DFT results

Task: estimate the rev-vdW-DF2 result for the reaction CCHCH2CCCH2CHC* + O* → CCHCH2CCCHCHC* + OH* on the Rh(211) surface.
Answer: transition-state C–H bond length for the bond being broken 1.36 Å, r(H···O) of the newly forming bond in the transition structure 1.27 Å, ν_imag of the transition state (magnitude, slab frozen) 1371 cm⁻¹, net Bader charge of the adsorbate at the transition state -1.52 e and ZPE difference between transition state and initial state -0.12 eV

Q: What does rev-vdW-DF2 give for the decomposition step of surface-bound cyclic C(CH3)CH2CH2CH2CH2CH2 to cyclic C(CH3)CH2CH2CH2CH2CH plus adsorbed H on Mo(110)?
A: The transition-state C–H bond length for the bond being broken is 1.49 Å, the ν_imag of the transition state (magnitude, slab frozen) is 763 cm⁻¹, the net Bader charge of the adsorbate at the transition state is -0.52 e and the ZPE difference between transition state and initial state is -0.12 eV.